DFT results

compound; space group; method; surface formation energy [J/m^2]
scandium pyrogermanate(001) slab; P43212; r2SCAN+rVV10; 1.3